Simulation summary

Crystal; Symmetry; Case; Theory; Remark; Result
monoclinic HfO2; P2_1/c, No. 14; Ca_Hf–H_i pair, charge -1, C1 symmetry, local vibrational mode: the 2nd highest of 3, a bend or wag of H across its bond to O; RPBE at r²SCAN's lattice; -; wave number within the harmonic approximation 1284 1/cm
the aqueous oxidation of the Si-Si bond of Si(OH)3-SiH3 (a cluster model of silicon) by H2O2; -; 1 further explicit water, etchant at 1 mol/L, multistep oxidation; ωB97M-V/C-PCM//B3LYP-D4; this method missed its lab check; "largest free energy barrier at 25 °C measured from the reactants or any preceding minimum 111.7 kJ mol⁻¹; base-10 logarithm of the per-bond Eyring rate in s⁻¹ at 25 °C and an etchant concentration of 1 mol L⁻¹ -6.8"
diamond cubic Si; Fd-3m, No. 227; substitutional vanadium atom, charge state 0, S = 1/2, approximately D2d symmetry; hybrid DFT (HSE06); "the ground state is unsure; sensitive to the k-mesh"; "total spin population on the Si atoms -0.68 electrons; total spin population on the V atoms 1.68 electrons"
monoclinic ZrO2; P2_1/c, No. 14; La_Zr–H_i pair, charge -2, C1 symmetry, local vibrational mode: the highest of 3; PBEsol at r²SCAN's lattice; -; harmonic mode frequency ω (72-site supercell, Brillouin zone sampled at one point) 1200 1/cm
gaseous SnBr4; -; name: tin tetrabromide; ωB97M-V//ωB97X-D3(BJ); not checked against measurements; "first vertical ionization energy 11.00 eV; AIE 10.27 eV; vertical electron affinity (VEA) 1.56 eV; adiabatic electron affinity (AEA) 2.56 eV; vertical photodetachment energy of the anion 3.50 eV"
reaction Ru(acac)(CO)* → Ru(acac)* + CO* on Ru(10-15); -; acac: acetylacetonate; harmonic transition-state theory on r²SCAN+rVV10//rev-vdW-DF2; the same calculation in rev-vdW-DF2 missed its lab check on barriers; "log10(kf/s⁻¹) at 200 °C 11.1; log10(kf/s⁻¹) at 300 °C 11.4; log10(kf/s⁻¹) at 400 °C 11.6; 300 °C reverse rate constant per site at unit coverages, log10(k/s⁻¹) 10.5"
low quartz (SiO2); -; Ir_i, net magnetization 1 μB (q = +2), 2 μB (q = +1), metastable geometry for q = +1; hybrid DFT (HSE06); "a lower electronic state was found; such barriers missed their lab check, and real ones can be far lower"; "activation barrier for capture of an electron at charge +2, Marcus model 1.67 eV; classical barrier for hole capture at charge state +1 (configuration-coordinate diagram) 0.42 eV; Marcus activation energy for hole capture by the defect in charge state +1 0.10 eV"
gaseous Cu(O2CH)2⁺; -; singlet, cation of: bis(formato)copper; B2GP-PLYP-D3(BJ)//ωB97X-D3(BJ); -; ΔE_elec(triplet − singlet) 1.08 eV
single Ru adatom on the Cu(100) surface whose outermost layer is one-quarter Co; -; -; DFT (PBEsol); the added element's arrangement is assumed; place-exchange energy with a surface atom -0.456 eV
CHNH2(ads) → CNH2(ads) + H(ads) on the Mo(321) surface; -; -; optB88-vdW//rev-vdW-DF2; the same calculation in rev-vdW-DF2 missed its lab check; activation barrier relative to the adsorbed reactant 0.48 eV
amorphous InGaZnO4 of low density (4.75 g/cm³); -; "In atom (bonded to 6 O and 1 H; to 6 O without the defect; 2.27 Å from the defect) at interstitial H (charge -1; as H on metal; nearest metals In at 1.9 Å, Zn at 1.9 Å, In at 2.3 Å, Ga at 3.1 Å and In at 3.3 Å)"; LAK on r²SCAN geometries; "such values missed their lab check, which had only other elements; a learned potential made the glass; usually not the lowest form at this charge; includes a lasting rearrangement of the glass"; QCC C_Q for In-115 -262 MHz
LaF3(0001); -; reaction La* + 3 F* + 3 SiBr4(g) → La vacancy + LaBr3(g) + 3 SiFBr3(g) at a top La atom (originally bonded to 9 F), 1.33 nm² surface cell; r²SCAN+rVV10; this method missed its lab check on which materials etch; overall reaction energy, normalized per atom removed 4.62 eV